Calculated properties

free-standing α-Al₂O₃ in the corundum structure (R-3c, (0001) slab, thickness = 7 cation layers) (hkl for a, b, c = 4.8, 4.8, 13.0 Å, (2×2) lateral supercell, no adsorbates, 2 Mg_Al and 1 V_O in each 78 Å² surface cell, dopants in the first subsurface cation layer) was studied in LDA on r2SCAN+rVV10 geometries (remark: the same calculation in r2SCAN+rVV10 missed its lab check), where its segregation energy relative to the film midplane, with E_seg < 0 meaning segregation is favourable equals -0.062 eV per Mg.

a vacuum-separated HfO₂ (001) slab containing 6 cation layers and constructed from the monoclinic structure (space group P21/c) (2×1 supercell, non-passivated, 1 Mg_Hf and 1 V_O in each 53 Å² cell, dopants placed in the outermost cation layer) was studied in one-shot HSE06 on r2SCAN+rVV10 orbitals and geometries (remark: the same calculation in r2SCAN+rVV10 missed its lab check), where its segregation energy relative to the film midplane, with E_seg < 0 meaning segregation is favourable equals -1.967 eV per Mg.